* Cu2HfTe3 (No. 12): r²SCAN+rVV10 magnetic moment per atom 0.00 μB/atom
* Sb4Te2SeS3 (No. 26): r²SCAN+rVV10 ΔE_f -0.21 eV atom⁻¹
* Cs2Pt3Se4 (No. 69): r²SCAN+rVV10 ΔE_f -0.81 eV atom⁻¹
* KSbO3 (R-3): r²SCAN for the defects, against the other code's G0W0 band edges p-type pinning energy E_pin(p) − E_VBM(G₀W₀) 2.05 eV, n-type pinning energy below the G0W0 conduction band minimum 0.03 eV
* CuZn2InS4 (I-4): the study of doping limits (r²SCAN, against HSE06's band edges) E_C − E_F at the n-type doping limit 0.38 eV, p-type Fermi level limit above E_v 0.43 eV
* Rb2SnTe5 (101) surface (No. 140): r²SCAN+rVV10 (remark: may be polar) surface energy 0.39 J m⁻²
* La2GaN3 (C2/c): r²SCAN+rVV10 magnetic moment per atom 0.00 μB/atom
* AlSiTe (No. 166): optB86b-vdW magnetic moment per atom 0.00 μB/atom
* CuAu-I ordered InGaAs2: HSEsol calculated band gap 0.70 eV; vs experiment: Ga0.5In0.5As (alloy, F-43m): band gap = 0.75 eV
* TaWO5 (C2/c): r²SCAN+rVV10 ΔE_f -2.62 eV atom⁻¹
* Y4Al3Si (Imm2), (010) surface, slab: large: RPBE RPBE adsorption energy of CH3 -0.04 eV
* DyCr4Al8 (No. 139): r²SCAN+rVV10 (remark: 4f moments left out) largest site-resolved magnetic moment 2.86 Bohr magnetons, saturation magnetic polarisation J_s 0.00 T, unsigned degree of spin polarisation at E_F 0.00 %, FM stabilisation energy against the most favourable competing order -414 meV per magnetic atom
* Ti6Co7Ga16 (No. 139): r2SCAN volume 13.8 Å3/atom
* SrCu4Al6 (No. 187): r2SCAN average energy of a set of vacancies 1.11 eV
* PrTaO4 (No. 14): HSE06 (remark: 4f levels left out) calculated band gap 5.18 eV
* Ba12Ru3MoO28 (P1): r2SCAN ρ 5.77 g/cm³, formation energy ΔE_cp relative to the most competing phases 139 meV/atom, cohesive energy E_c 5.05 eV atom⁻¹
* SrAg (No. 62): r²SCAN+rVV10 magnetic moment per atom 0.00 μB/atom
* ZrMo2Al4 (112) surface (No. 139): r2SCAN surface energy 2.13 J m⁻²
* Zn3Mo2O9 (No. 11): r²SCAN, of the electrons alone, at long wavelengths refractive index n 1.867, linear birefringence 0.052
* HoPd5Si (113) surface (No. 123): r2SCAN work function Φ 4.21 eV
* AgCuGa2O4 (No. 187), neutral vacancy on the O sublattice (V_O): r2SCAN M_tot(with vacancy) − M_tot(pristine) 0.00 Bohr magnetons
* LiAg (I41/amd): r2SCAN ρ 5.80 g/cm³, formation energy ΔE_cp relative to the most competing phases 17 meV/atom, cohesive energy E_c 2.38 eV atom⁻¹, DOS at E_F 0.32 per eV per atom; vs experiment: LiAg (CsCl type, Pm-3m): density = 5.99 g/cm³
* PrPdSn (No. 62): r2SCAN bulk modulus B 88 GPa
* YPd2In2 (No. 11): r2SCAN ΔE_f -0.75 eV atom⁻¹